Computed values

| formula | space group | system | functional | remark | result |
|---|---|---|---|---|---|
| bare Ru(0001) | - | reaction Ru(dmpd)2 → C14H21Ru* + H* (by C-H scission; Ru(dmpd)2 = bis(2,4-dimethylpentadienyl)ruthenium) at a full inhibitor layer of bis(dimethylamino)dimethylsilane (bound by SiMe2(NMe2)2 → SiC6H17N2* + ½ H2; 1.9 per nm²), less one molecule per cell,, 1.57 nm² cell | rev-vdW-DF2//r2SCAN+rVV10 | not checked against measurements; a higher saddle may lie on the way; a spectator ligand has slipped on or left its metal; an unconfirmed saddle; the inhibitors move aside, over an unknown barrier | ETS − E(separated reactants) -0.50 eV; ΔE‡ shift of the TS level by the inhibitor (inhibited − uninhibited, best site on each) 2.45 eV |
| bare MgO(100) | - | reaction Mg* + In(CH3)3(g) → [1 In in Mg's place, with 1 CH3 adsorbed]* + Mg(CH3)2(g) at a top Mg atom (originally bonded to 5 O), 1.41 nm² cell | HSE06-D3(BJ)//r2SCAN+rVV10 | not checked against measurements | reaction energy for the conversion step 2.26 eV |
| a vacancy of O at the 180° domain wall on (010) in polar orthorhombic (Pca21) Hf0.5Zr0.5O2 | - | with the tetragonal pattern reversed and the polar layers in register, which is locally Pbca, cations ordered in planes that alternate along c, charge 0, defect at (0.25, 0.25, 0.25) of the non-polar parent's cell, 4-fold O site, one defect per 53 Å² of wall | PBEsol on r2SCAN+rVV10 geometries | not checked against measurements | defect binding energy at the domain wall, where positive values favour binding 0.007 eV; magnitude of the energy change of the defect from one domain to the other 0.030 eV |
| α-cristobalite SiO2(101) with an initial single-silanol density of 4.9 nm⁻², following HCl adsorption at 2.5 nm⁻² | - | reaction HCl(g) → HCl(surface, split or whole), 1.63 nm² supercell | rev-vdW-DF2//r2SCAN+rVV10 | not checked against measurements | cumulative average reaction energy up to this coverage, starting from zero -0.49 eV; mean ΔE_rxn from 1.2 nm⁻² up to this coverage -0.48 eV |
| wurtzite AlN with compensating vacancies on 4.17% of the cation sites and compensating vacancies on 4.17% of the N sites | - | stress-free, Al46N46 cell | PBEsol | - | open-circuit longitudinal sound velocity along the c axis 9.97 km s⁻¹ |
| the gas-phase reaction PH2(tBu) + HF → PH(tBu)F + H2 | - | - | transition-state theory on r2SCAN-D4//PBE0-D3(BJ) | not checked against measurements; the barrier from the reactants' complex may be much higher | log10(k′/s⁻¹), with k′ the pseudo-first-order rate constant at 100 Pa co-reactant and 200 °C -21.1; log10(k′/s⁻¹), with k′ the pseudo-first-order rate constant at 100 Pa co-reactant and 300 °C -16.9; log10(k′/s⁻¹), with k′ the pseudo-first-order rate constant at 100 Pa co-reactant and 400 °C -13.9 |
| α-Ga2O3 | R-3c | In-on-Ga substitution (In_Ga), neutral point defects, number density 1·10²⁰ cm⁻³ | HSE06 (partly with r2SCAN force constants) + T-matrix and Boltzmann transport | the same calculation in r2SCAN missed its lab check | phonon thermal conductivity normal to the c-axis at 300 K 13.7 W m⁻¹ K⁻¹; lattice contribution to the thermal conductivity in the c direction at 300 K 14.8 W m⁻¹ K⁻¹ |
| monoclinic HfO2 | - | Mg-on-Hf substitution (Mg_Hf), spin-polarized, total moment 1 μB at charge state +1 and 0 μB at charge state 0 | r2SCAN | the same atoms are lower as another defect; such energies were too low in their lab check | vertical emission energy for radiative electron capture at charge state +1 3.30 eV |
| isolated Ca⁰–Rb⁰ atom pair | - | lowest-lying state found, central collision (b = 0), energy in the centre-of-mass frame | scalar-relativistic r2SCAN | not checked against measurements | distance of closest approach at 1000 eV 0.550 Å; distance of closest approach at 3000 eV 0.3789 Å |
| hydroxylated monoclinic ZrO2(-111) with 4.5 bridging OH nm⁻² | - | reaction C2H3O2* + H2 → AcOH + H* at a full inhibitor layer of acetic acid (bound by AcOH + OH* → C2H3O2* + H2O; 4.5 per nm²), 1.33 nm² supercell, gas pressure 10 Pa | transition-state theory on rev-vdW-DF2//r2SCAN+rVV10 | r2SCAN+rVV10 missed its lab check on layers' densities and losses; an unconfirmed saddle; with estimated vibrations | Ea(from adsorbed state, 250 °C) in the Arrhenius rate law 1.06 eV; log k (base 10, k in s⁻¹) for the surface reaction from the adsorbed state at 250 °C 2.6; log10 of the reactive sticking probability at 250 °C -18.3 |
| SiH3N(C(CH3)(NCH3))(CH3) adsorbed on Ni/Si-terminated NiSi(010) (axes b < a < c) | - | - | r2SCAN+rVV10//rev-vdW-DF2 | the same calculation in rev-vdW-DF2 missed its lab check | adsorption energy E_ads (negative = bound) -2.50 eV; reaction energy of formation from gaseous CH4, NH3, SiH4 and H2 2.37 eV |
| single Ga dopant replacing a host atom 5.4 Å under the Cu(100) surface | - | - | r2SCAN+rVV10 on rescaled rev-vdW-DF2 geometries | the same calculation in rev-vdW-DF2 missed its lab check on pure metals | E_subst for Ga replacing Cu, with μ(Ga) = E(GaH3, gas) − (3/2)E(H2, gas) and μ(Cu) = E(solid Cu) per atom -1.99 eV |
| zinc-blende InP | F-43m | Sb on In's site, charge +1, 1 unpaired electron, no free-carrier scattering, 1e20 defects/cm³ | HSE06 (partly with r2SCAN force constants) + T-matrix and Boltzmann transport | the same calculation in r2SCAN missed its lab check on dopants that give free carriers; leaves out scattering by the defect's spin or reorientation; from a small supercell, whose images affect the defect strongly | κL (300 K, defect mass perturbation only) 70.6 W m⁻¹ K⁻¹ |
| gas-phase reaction ZnMeF → ZnF + Me | - | - | CCSD(T)//PBE0-D3(BJ) | the same calculation in ωB97M-V missed its lab check | enthalpy of bond dissociation at 298 K 330.9 kJ/mol |
| amorphous oxide with a metal composition of In:Ga:Zn = 1:3:2 | - | O atom (bonded to 2 Ga and 1 Zn at 1.83 to 2.17 Å), quenched sample no. 2, free of defects | LAK on r2SCAN geometries | such values missed their lab check; a learned potential made the glass | C_Q (e²qQ/h) of ¹⁷O 4.03 MHz |
| rutile GeO2 | P42/mnm | As on Ge's site next to N on O's site, charge 0, atom: Ge with 1 N at 1.86 Å and 5 O at 1.90 to 1.96 Å, 1.9 Å from the defect | HSE06 ΔSCF on r2SCAN geometries | such values missed their lab check | EB(Ge 2p) − EB(Ge 2p, perfect crystal) -0.43 eV |
| hexagonal SiC | P6_3mc | Ge substituting for Si at the (0001) single Shockley-type stacking fault, (4,2) in Zhdanov notation,, polytype 6H, Zhdanov numbers along the outward normal of the Si face, net charge 0 | r2SCAN | not checked against measurements | segregation energy at the site closest to the fault plane (negative = bound) 0.020 eV; segregation energy at the lowest-energy site near the fault (negative = bound) 0.000 eV |
| cubic Cu2O | Pn-3m | Ba-on-Cu substitution (Ba_Cu), under the most favourable growth conditions for the dopant, Δμ_Ba = -4.32 eV and Δμ_Cu = 0 eV relative to the elemental phases | r2SCAN with HSE06 band edges + a hydrogenic model with r2SCAN's band mass | not converged with the cell's size; not checked against measurements | formation energy (charge 0, Fermi level at VBM) 2.57 eV |
| amorphous oxide with a metal composition of In:Ga:Zn = 1:1:4 | - | Zn atom (bonded to 4 O at 1.96 to 2.07 Å), quenched sample no. 1, free of defects | LAK on r2SCAN geometries | such values missed their lab check; a learned potential made the glass | ⁶⁷Zn quadrupole coupling constant (C_Q) 30.8 MHz |
| (112) facet of tetragonal MoSi2, Si-terminated, with adsorbed CO | - | supercell area of 1.24 nm² | RPBE//rev-vdW-DF2 | not checked against measurements; the surface itself rearranges; at best metastable in rev-vdW-DF2 | average adsorption energy per adsorbate at a coverage of 11.3 nm⁻² (negative if bound) -0.01 eV; average adsorption energy per adsorbate at a coverage of 14.5 nm⁻² (negative if bound) 0.26 eV |
| cubic InPdLi2 | F-43m | r²SCAN geometry | HSE06 | - | ρ₀ × λ, isotropic constant electron mean free path 8.95 ×10⁻¹⁶ Ω m² |
| freestanding (111)-oriented Hf0.5Zr0.5O2 thin film 5 cation layers thick, cut from the ferroelectric orthorhombic Pca2_1 phase | - | polar c axis, alternating Hf and Zr planes, 1×2 supercell, 1 F⁻ adsorbed on the positive surface and 1 O replaced by F on the negative surface per 91 Å² cell | r2SCAN+rVV10 | not checked against measurements | mean bond length of F bound to 1 cation (at the polarization's positive face) 1.93 Å; mean Bader charge of F bound to 1 cation (at the polarization's positive face) -0.72 e; average M–O_2c bond length on the positive polar face 2.03 Å; average Bader charge of 2-fold coordinated O on the positive polar surface -1.28 e; average M–O_3c bond length on the positive polar face 2.16 Å; average Bader charge of 3-fold coordinated O on the positive polar surface -1.34 e |
| clean tungsten (110) surface | - | reaction HfCl4 → HfCl3* + Cl* at a full inhibitor layer of butyltrihydroxysilane (bound by Si(nBu)(OH)3 → SiC4H11O3* + ½ H2; 5.4 per nm²), less one molecule per cell,, 1.48 nm² supercell, gas pressure 10 Pa | transition-state theory on rev-vdW-DF2//r2SCAN+rVV10 | not checked against measurements; from a constrained structure, not a true saddle; the final products' energy is unknown; the inhibitors move aside, over an unknown barrier; the reference layer relaxed to a lower form; the top may be a constrained point on the way into the layer; with estimated vibrations | log10(r_net / s⁻¹) per site at 150 °C, competing reactions neglected -25.0; log10(r_net / s⁻¹) per site at 250 °C, competing reactions neglected -20.4; log10(r_net / s⁻¹) per site at 350 °C, competing reactions neglected -17.3 |
| bare α-Al2O3 (0001) substrate | - | surface Al atom (bonded to 3 O, and to N of the adsorbate; 0.1 Å above the adsorbate-free surface's top heavy atom) beside intact adsorbed NF3, adsorbed at an areal density of 0.73/nm² | PBEsol ΔSCF on r2SCAN+rVV10 geometries | its lab check passed, but had no case like this; its calibration, in a metal, may not carry over; at best metastable, as a reacted form is lower | Al 2p3/2 binding energy (referenced to the vacuum level of the adsorbate-free surface, calibrated to one measured line) 78.71 eV |